First-principles data

1. amorphous ZrO2 on amorphous Al2O3, O atom (bonded to 1 H at 0.98 Å and 2 Al at 1.77 to 1.92 Å; bonded to the added H; 2.6 Å into the amorphous Al2O3 from the interface) at interstitial H (charge +1; 1.6 Å into the amorphous Al2O3 from the interface) in a stack: HSE06 ΔSCF (remark: atoms' shifts narrowly missed their lab check; one small model of the interface; includes this model's interface dipole) O 1s XPS peak shift toward higher binding energy from the average position inside the amorphous ZrO2 before the defect is introduced 2.79 eV
2. amorphous In-Ga-Zn oxide (In:Ga:Zn = 2:1:1), O atom (neighbours Zn at 1.91 Å (which has 4 O), Zn at 1.98 Å (4 O), In at 2.20 Å (5 O), In at 2.39 Å (6 O); 2.67 Å from the defect) at an O vacancy (charge +2; the missing O was bonded to 3 In and 1 Zn; nearest metals In at 2.2 Å, In at 2.6 Å, Zn at 2.7 Å, In at 2.7 Å and In at 3.3 Å): HSE06 ΔSCF on r²SCAN geometries (remark: not checked against measurements; a learned potential made the glass; includes a lasting rearrangement of the glass; without the cell's charged background, about 0.2 eV higher per unit of positive charge) XPS chemical shift ΔE_b of the O 1s level relative to its mean in the defect-free film 0.31 eV
3. GeO2 on Ge(111), O atom (bonded to 2 Ge at 1.74 Å with an angle of 135°; 5.5 Å into the amorphous GeO2 from the interface) in a stack: r²SCAN ΔSCF on HSE06 geometries (remark: atoms' shifts narrowly missed their lab check; one small model of the interface) O 1s CLS vs. mean BE inside a-GeO2 -0.12 eV
4. dehydrated a-SiO2 surface carrying free OH groups (1.4 per nm²) alongside strained, exposed Si atoms, O atom (in C2H5O; bonded to C, and to Si of the surface) of reacted Si(OEt)4 (split into C6H15O3Si (on O) and C2H5O (on Si)), coverage 0.69 × 10¹⁴ cm⁻²: PBEsol ΔSCF on r²SCAN+rVV10 geometries (remark: not checked against measurements; one small patch, and a learned potential made the glass; the surface is metastable, as it has a lower form; other products may be lower) O 1s CLS (ref. O bonded to C and Si in Si(OEt)4 gas) 0.23 eV
5. a-HfO2 on a-In2O3, O atom (bonded to 3 In at 2.05 to 2.12 Å; 4.1 Å into the amorphous In2O3 from the interface) in a stack: HSE06 ΔSCF (remark: atoms' shifts narrowly missed their lab check; one small model of the interface) O 1s CLS vs. mean BE inside a-In2O3 -0.83 eV
6. clean Si-Co-Si trilayer-terminated CoSi2(111), O atom (in OH; bonded to H, and to Si of the surface) of reacted HCOOH (split into OH (on Si) and CHO (on Co and Si)), coverage 0.91 × 10¹⁴ cm⁻²: r²SCAN ΔSCF on r²SCAN+rVV10 geometries (remark: not checked against measurements; other products may be lower) binding-energy shift ΔE_b of the O 1s photoemission peak after adding the work function of the surface without adsorbates, taking O attached to H and C in gas-phase HCOOH as zero -4.21 eV, initial-state part of the O 1s shift (relative to O bonded to H and C in gaseous HCOOH, after adding the adsorbate-free surface's work function) -0.76 eV, final-state (screening) part of the O 1s shift (relative to O bonded to H and C in gaseous HCOOH, after adding the adsorbate-free surface's work function) -3.45 eV
7. bixbyite In2O3(001) capped with amorphous Al2O3, O atom (bonded to 4 In at 2.15 to 2.22 Å; 4.2 Å from the defect's centre; 2.7 Å into the bixbyite In2O3 from the interface) at an O vacancy with added 2 F (charge 0; 0.8 Å into the amorphous Al2O3 from the interface) in a stack: r²SCAN ΔSCF on HSE06 geometries (remark: atoms' shifts narrowly missed their lab check; one small model of the interface; includes a wider rearrangement of the stack) core-level O 1s binding-energy shift (relative to the mean line inside the bixbyite In2O3 without the defect) 0.27 eV
8. low-density a-InGaZnO4 model with ρ = 5.24 g·cm⁻³, O atom (neighbours Ga at 1.80 Å (which has 4 O), Zn at 1.93 Å (4 O), Zn at 1.93 Å (4 O); 2.57 Å from the defect) at an O vacancy holding one H (charge +1; as H on metal; the missing O was bonded to 1 Ga and 2 Zn; nearest metals Ga at 1.6 Å, Zn at 2.0 Å, Zn at 2.1 Å, Zn at 3.4 Å and Ga at 3.6 Å): LAK ΔSCF on r²SCAN geometries (remark: not checked against measurements; a learned potential made the glass; without the cell's charged background, about 0.2 eV higher per unit of positive charge) XPS chemical shift ΔE_b of the O 1s level relative to its mean in the defect-free film 0.29 eV
9. La-doped HfO2/SiO2 on Si(001), O atom (bonded to 2 Si at 1.59 to 1.60 Å with an angle of 147°; 3.1 Å into the amorphous SiO2 from the Si/SiO2 interface at the channel's lower face) in a stack: PBEsol ΔSCF on HSE06 geometries (remark: atoms' shifts narrowly missed their lab check; one small model of the interface) O 1s binding energy shift with respect to the average peak position within the amorphous SiO2 on the upper surface of the channel -0.15 eV, O 1s ΔBE (initial-state part, ref. mean BE inside a-SiO2 on the top side of the channel) -0.30 eV, final-state term of ΔBE(O 1s) vs. avg. BE inside a-SiO2 on the channel's top side 0.15 eV
10. β-Ga2O3 (C2/m), Sb on Ga's site, charge 0, on the Ga site with 6 O at 1.94 to 2.07 Å, atom: O with 3 Ga at 1.85 to 1.96 Å, 3.3 Å from the defect: PBEsol ΔSCF on r²SCAN geometries (remark: such values missed their lab check) O 1s XPS chemical shift vs. the equivalent site in the defect-free crystal 0.17 eV, O 1s core-level shift with respect to the site-averaged pristine bulk value 0.28 eV
11. SiO2 on Si(001) (model 3), O atom (bonded to 2 Si at 1.61 to 1.68 Å with an angle of 134°; 3.3 Å from the defect's centre; 0.8 Å into the amorphous SiO2 from the interface) at a Si dangling bond (backed by three Si) (charge -1; 0.6 Å into the Si from the interface) in a stack: r²SCAN ΔSCF on HSE06 geometries (remark: atoms' shifts narrowly missed their lab check; one small model of the interface) ΔE_B(O 1s) relative to the same atom in the defect-free system -0.57 eV
12. bare GaN(10-10), O atom (in C2H5O; bonded to C, and to Ga of the surface) of reacted EtOH (split into C2H5O (on Ga) and H (on N)), coverage 1.01 per nm²: HSE06 ΔSCF on r²SCAN+rVV10 geometries (remark: not checked against measurements; other products may be lower) core-level O 1s binding-energy shift (relative to O bonded to H and C in gaseous EtOH) -3.47 eV